At the r²SCAN+rVV10 level, Li2Ga2TeS3(20-1) surface in C2, no. 5 shows a γ_surf of 0.60 J m-2. According to an optimally tuned hybrid (PBE-based, with a spin-orbit correction), GaAlSb2 in R3m has an excess of the minimum direct energy gap over E_g as predicted by the optimally tuned hybrid of 0.00 eV.